RPBE//r²SCAN+rVV10 run on initially bare ZrN(100), after replacing 7.2 N per nm² by O, reaction N(surface) + 1/2 O2(g) → O(surface) + 1/2 N2(g), 0.84 nm² cell (remark: not checked against measurements) finished: mean energy change of the reaction on going from zero to this coverage = -1.65 eV
r2SCAN run on NbAl3 in I4/mmm, D022 structure, in shear on (110) along [1-10], other stresses relaxed finished: effective elastic constant of the slowest sound wave at shear strain γ = 14% = 55.7 GPa, effective elastic constant of the slowest sound wave at shear strain γ = 17.5% = 35.2 GPa
PBEsol run on Ta 3-atom cluster supported on TiN(111) with a complete F layer occupying the next layer of N sites, lowest form found, including any reaction with the surface (remark: the same calculation in r2SCAN+rVV10 missed its lab check; it reacts with the surface, and a lower structure may well be missing; an idealized termination) finished: E_b/n relative to isolated adatoms (positive = attractive) = 1.75 eV, energy per atom above the bulk-metal reference = 2.50 eV, binding energy per atom relative to free atoms (positive = bound) = 6.43 eV
r2SCAN run on amorphous indium-zinc oxide (1:1 In:Zn), O atom (bonded to 4 In; 3.93 Å from the defect) at interstitial H (charge +1; as a hydroxyl; nearest metals Zn at 2.2 Å, In at 2.6 Å, In at 2.7 Å, In at 2.7 Å and In at 2.9 Å) (remark: such values missed their lab check; a learned potential made the glass) finished: ¹⁷O NMR quadrupolar coupling parameter C_Q = -2.35 MHz, electric field gradient asymmetry parameter = 0.62
PBEsol (partly with r²SCAN force constants) + T-matrix and Boltzmann transport run on α-Al2O3 in R-3c, S on O's site, charge +4, S relaxed off the site, like an interstitial beside a vacancy, no free-carrier scattering, 1e20 defects/cm³ (remark: the same calculation in r2SCAN missed its lab check on dopants that give free carriers; the defect's scattering is probably a little low) finished: in-plane (⊥ c) lattice thermal conductivity at room temperature = 22.6 W/(m K), κ_L ∥ c at room temperature = 22.4 W/(m K)
r2SCAN run on Cu substitutional for Si at the C11b WSi2 (211) twin boundary, substituting for Si 1.2 Å from the boundary plane, one solute atom per 0.85 nm² (remark: not checked against measurements) finished: impurity segregation energy with respect to a substitutional lattice site in bulk WSi2 (negative if bound) = -0.19 eV
ωB97M-V/SMD//B3LYP-D4 run on aqueous H2O2 oxidation of Si–H in Si(SiH3)2(OH)-H with HCl present, a cluster model of Si, 3 further explicit waters, etchant at 1 mol/L, its parts already together, multistep oxidation (remark: this method missed its lab check) finished: electronic complexation energy (reactant complex minus separated reactants) = -41.6 kJ mol⁻¹, TS1 electronic energy relative to infinitely separated reactants (Si-O bond forming, H transferring) = -7.2 kJ mol⁻¹, electronic energy of the first intermediate (adduct) relative to the separated reactants = -15.9 kJ mol⁻¹, TS2 electronic energy (H transfer, vs. free reactants) = -0.8 kJ mol⁻¹, ΔE_elec of INT2 (adduct) vs. separated reactants = -12.5 kJ mol⁻¹, electronic energy of the third transition state relative to the separated reactants (H-O forms, Si-H breaks, O-O breaks and 3 H transfers) = 63.5 kJ/mol
r²SCAN+rVV10 run on amorphous SiO2 with 1.4 free OH per nm², etch step (*O)3SiF + HF(g) → (*O)2SiF2 + *OH (HF breaking the Si-O back bond, with a neighbouring group of the surface as the proton's relay), at the Si that starts bonded to F at 1.58, O at 1.63, O at 1.63 and O at 1.65 Å, whose 1.63 Å bond breaks, 1.45 nm² cell (remark: one patch of a glass that a learned potential made; one site of one small amorphous model; the surface is metastable, as it has a lower form) finished: zero-point energy term in the adsorption energy of the pre-reaction complex = 0.09 eV
rev-vdW-DF2//r²SCAN+rVV10 run on fluorinated (111) surface of cubic bixbyite In2O3, 3.4 F atoms/nm², reaction In* + 3 F* + en(g) → In vacancy + InF3(en)(g) (en = ethylenediamine) at a top In atom (originally bonded to 3 O and 3 F), 1.78 nm² cell (remark: not checked against measurements) finished: overall ΔE per removed atom = 3.51 eV
r²SCAN on r²SCAN+rVV10 geometries run on clean β-Si3N4(10-10) surface, C atom (bonded to 2 C and N) of intact adsorbed aniline, coverage 0.76 per nm² (remark: at best metastable, as a reacted form is lower; a bond of the surface opens; less sure, as electrons probably drifted into a level that the hole pulls down) finished: q_Bader(C) with the core hole (hole charge included) = -0.87 e, Bader electrons gained by the adsorbate upon core-hole creation (overestimates the charge transfer) = 0.27
r²SCAN with half a core hole run on a-In–Ga–Zn–O with cation ratio In:Ga:Zn = 4:2:3, O atom (neighbours In at 2.09 Å (which has 5 O), In at 2.21 Å (6 O), In at 2.27 Å (6 O), In at 2.28 Å (6 O)), defect-free, quenched sample 5, 1 eV broadening, energy scale calibrated to ZnO's measured peak (remark: such values missed their lab check; a learned potential made the glass) finished: O K-edge onset energy (σ = 0.25 Mb) = 531.02 eV, O K-edge XAS centroid (528–548 eV) = 538.57 eV, O K-edge XAS peak position (1st of 4 peaks) = 533.0 eV, O K-edge NEXAFS peak energy (2nd peak out of 4) = 537.7 eV, oxygen K-edge NEXAFS peak position (3rd peak out of 4) = 540.0 eV, energy position of peak 4 of 4 in the O K-edge X-ray absorption near-edge structure = 545.1 eV
harmonic transition-state theory on rev-vdW-DF2 run on reaction Al(C2H5)(Cp)* → Al(C2H5)* + (Cp)* on Al/Co-terminated CoAl(110) (remark: this method missed its lab check on barriers; an adsorbate's ring lies on the surface, and has nearly left its metal) finished: lg(k_fwd/s⁻¹) at 200 °C = 8.6, lg(k_fwd/s⁻¹) at 300 °C = 9.5, lg(k_fwd/s⁻¹) at 400 °C = 10.1
ωB97M-V/SMD//B3LYP-D4 run on the second transition state in the aqueous cleavage of the Si-N bond of Si(NH2)2(OH)-NH2 (a cluster model of silicon nitride) by H3PO4 with H3O⁺, 3 further explicit waters, etchant at 1 mol/L, its parts already together, associative path; at this point: H transfer finished: Wiberg index of the scissile Si–N bond to the leaving group = 0.47, partial charge on the central Si from IAO population analysis = 1.83 e, leaving N atom charge (IAO) = -0.76 e
HSE06//r²SCAN+rVV10 run on Si(111), with one OH on each top Si atom, after replacing 0.9 OH per nm² by F, removal of one surface atom as SiF(g), 1.15 nm² cell (remark: not checked against measurements; an upper bound) finished: energy cost of removal at the easiest site found, with any ligands abstracted from the surface = 6.13 eV
HSE06 + transition-state theory with a kT/h prefactor run on C₃≡Si• centre near the nitrided SiO2/4H-SiC interfaces on the polar faces, 0.7 Å into the 4H-SiC from interface 1, the Si face, (0001), of 4H-SiC against nitrided SiO2, total charge 0, reaction: Si-H + NH3 → Si-NH2 + H2 (remark: one path at one site in one model; an end point may not be fully relaxed; the path dips below its start; not checked against measurements) finished: log₁₀ of the forward reaction rate (s⁻¹) including zero-point energy at 125 °C = 8.0, log₁₀ of the forward reaction rate (s⁻¹) including zero-point energy at 400 °C = 10.2
r²SCAN ΔSCF on r²SCAN+rVV10 geometries run on pristine Mo(110), C atom (in C8H20N2Si; bonded to 2 H, N and C; C-N 1.46 Å, C-C 1.52 Å; one of 2 alike) of reacted SiH2(NEt2)2 (split into C8H21N2Si (on Mo) and H (on Mo)), coverage 0.65 per nm² (remark: not checked against measurements; other products may be lower) finished: core-level C 1s binding-energy shift (relative to C bonded to 2 H, N and C in gaseous SiH2(NEt2)2, after adding the adsorbate-free surface's work function) = -0.89 eV, initial-state part of the C 1s shift (relative to C bonded to 2 H, N and C in gaseous SiH2(NEt2)2, after adding the adsorbate-free surface's work function) = 0.83 eV, final-state (screening) part of the C 1s shift (relative to C bonded to 2 H, N and C in gaseous SiH2(NEt2)2, after adding the adsorbate-free surface's work function) = -1.72 eV
r²SCAN+rVV10 on rev-vdW-DF2 geometries run on pristine Ni(111), ordered monolayer of the phosphonic acid C6H7O3P (R-PO(OH)2 → RPO3H* + ½ H2, R = phenyl), 3.21 molecules per nm², 1 per cell (remark: not checked against measurements; uncertain by about 0.2 μB) finished: adsorption-induced change in the spin magnetic moment of the ferromagnetic slab = 0.0 μB per molecule
RPBE ΔSCF on r²SCAN+rVV10 geometries run on W(110), with half a layer of O in threefold hollows (2×1), C atom (in C6H14N; bonded to H, N and 2 C; C-N 1.51 Å, C-C 1.53 Å) of the adsorbed product of the step SiH3(NiPr2) → SiH3* + NiPr2*, coverage 0.88 per nm² (remark: its lab check passed, but had no case like this; the product may have lower forms) finished: E_B(C 1s) (E_F = 0, calibrated to one experimental line) = 284.99 eV
HSE06 ΔSCF on r²SCAN+rVV10 geometries run on clean β-Ga2O3(010) surface, surface O atom (bonded to 4 Ga; 1.6 Å below the adsorbate-free surface's top heavy atom) beside reacted H2 (split into H (on Ga) and H (on O)), coverage 0.73 per nm² (remark: its lab check passed, but had no case like this; the surface is metastable, as it has a lower form; other products may be lower) finished: O 1s binding energy (referenced to the vacuum level of the adsorbate-free surface, calibrated to one measured line) = 536.71 eV, O 1s CLS relative to the substrate component = 0.42 eV
r²SCAN-D4/SMD//B3LYP-D4 run on Ge-Si bond breaking by H2O in the water-solvated Ge(SiH3)(OH)2-SiH3 cluster model of SiGe, 1 further explicit water, in pure water, direct path with no adduct (remark: this method missed its lab check; ωB97M-V's barriers for Ge and SiGe are far above those from measured etch rates) finished: activation free energy at 25 °C (largest rise from the reactants or any earlier minimum) = 158.7 kJ mol⁻¹, lg(k/s⁻¹) per bond from Eyring theory in pure H2O at 25 °C = -15.0
harmonic transition-state theory on optB88-vdW//rev-vdW-DF2 run on the reaction Hf(cyclo[C(CH2)CHCHCHCH])(CH3O)(MeCp)(CH3)* → Hf(CH3O)(MeCp)(CH3)* + cyclo[C(CH2)CHCHCHCH]* on Si-terminated HfSi(210) (axes b < c < a) (remark: the same calculation in rev-vdW-DF2 missed its lab check on barriers; an adsorbate's ring lies on the surface, and has nearly left its metal) finished: lg(k_fwd/s⁻¹) at 200 °C = 6.8, lg(k_fwd/s⁻¹) at 300 °C = 7.8, lg(k_fwd/s⁻¹) at 400 °C = 8.5
PBEsol on r²SCAN+rVV10 geometries run on perovskite BaZrO3 with 1 Ga and 1 Nb both substituting for Zr per 8 formula units, lowest arrangement found, stress-free, space group C2/m, pseudocubic axes a ≤ b ≤ c (remark: not checked against measurements; its symmetry isn't settled) finished: average Born effective charge of Ba along the a axis = 2.75 e, mean Born effective charge Z*_bb of Ba = 2.75 e, mean Born effective charge Z*_cc of Ba = 2.77 e, average Born effective charge of Zr along the a axis = 6.14 e, mean Born effective charge Z*_bb of Zr = 6.14 e, mean Born effective charge Z*_cc of Zr = 6.14 e
ωB97M-V/SMD//B3LYP-D4 run on second transition state in the aqueous cleavage of the Si-O bond of Si(OH)3-OH by water (helped by acetic acid), 3 further explicit waters, etchant at 1 mol/L, associative path; at this point: Si-O breaks finished: Wiberg index of the scissile Si–O bond to the leaving group = 0.21, partial charge on the central Si from IAO population analysis = 1.91 e, leaving O atom charge (IAO) = -0.75 e
LAK + Landauer transport run on H at the Σ19 (331) symmetric tilt grain boundary about [1-10] in fcc Cu, interstitial, 3.59 solute atoms per nm² (remark: the same calculation in r2SCAN missed its lab check on pure metals' clean boundaries; may not be converged) finished: additional specific resistance due to the solute = 0.098 fΩ m², areal resistance = 0.362 fΩ m², average reflection probability R = 29.5 %, Landauer conductance divided by cross-sectional area = 0.8149 ×10¹⁵ S/m²
PBE0-D3(BJ)//ωB97X-D3(BJ) run on gas-phase ion-pair formation e⁻ + Te(OiPr)2 → Te(OiPr)⁻ + OiPr⁺ (rearranged) + e⁻ (remark: not checked against measurements) finished: thermodynamic threshold (T = 0 K) = 6.15 eV
rev-vdW-DF2 run on pristine Rh(111), ordered monolayer of the phosphonic acid C12H27O3P (R-PO(OH)2 → RPO3* + H2, R = dodecyl), 4.6 molecules per nm², 2 per cell (remark: this kind of calculation missed its lab check; such changes were mostly too negative) finished: work function shift relative to the uncoated surface = -1.15 eV
RPBE on rescaled r²SCAN geometries run on triniobium aluminide in Pm-3n, suspended 0.46 nm diameter [110]-oriented nanowire, 7 atoms per repeat, as Al2Nb5 (remark: not checked against measurements) finished: excess energy with respect to bulk at 0 K with metallic aluminum as the reference for surplus atoms = 2.003 eV per atom, surface energy per nominal area at 0 K (excess atoms referenced to Al metal) = 2.07 J/m²
r2SCAN run on amorphous In-Ga-Zn oxide (In:Ga:Zn = 1:2:1), O atom (bonded to 2 In, 1 Ga and 1 Zn at 1.97 to 2.17 Å), defect-free, quenched sample 8 (remark: such values missed their lab check; a learned potential made the glass) finished: ¹⁷O NMR quadrupolar coupling parameter C_Q = 2.41 MHz, electric field gradient asymmetry parameter = 0.69
RPBE ΔSCF on r²SCAN+rVV10 geometries run on Ir(111)-(2×2) with 0.25 ML of O in fcc sites, Ru atom (in C7H9Ru; bonded to 5 C, and to O and 3 Ir of the surface) of the adsorbed product of the step Ru(EtCp)2 → Ru(EtCp)* + EtCp*, coverage 0.98 per nm² (remark: not checked against measurements; the product may have lower forms; less sure for a transition metal in a compound) finished: core-level Ru 3d5/2 binding-energy shift (relative to Ru bonded to 10 C in gaseous Ru(EtCp)2, after adding the adsorbate-free surface's work function) = 0.04 eV
HISS run on hafnium zirconate in Pc, silver at the hafnium position, net spin 1 μB at charge -2 and 0 μB at charge -3 (remark: the host also self-traps holes; such values missed their lab check) finished: vertical emission energy for radiative hole capture at charge state -3 = 2.16 eV, vertical absorption energy for exciting a valence band electron to the defect at charge -2 = 4.57 eV
DD-PBE0 on HSE06 geometries run on C in Fd-3m, Mg on C's site next to a vacancy of C, charge -1, spin 3/2, about C2h symmetry, nucleus: C with 4 C at 1.53 to 1.55 Å, 2.41 Å from the atom with the most spin, mean of 4 alike, the higher in isotropic coupling's size of 2 such (remark: the ground state is unsure) finished: isotropic HFCC for ¹³C = 6.82 MHz, ¹³C anisotropic hyperfine parameter b (A∥ = a + 2b) = 1.19 MHz, Voronoi spin population of the atom = 0.025 electrons
optB86b-vdW on r²SCAN geometries run on iridium monosilicide in Pnma, manganese diffusion by exchange with a vacancy, on Ir's site, paired with a vacancy of Ir, axes b < a < c (remark: the same calculation in r2SCAN missed its lab check) finished: activation energy for diffusion with a frozen-in vacancy concentration = 2.57 eV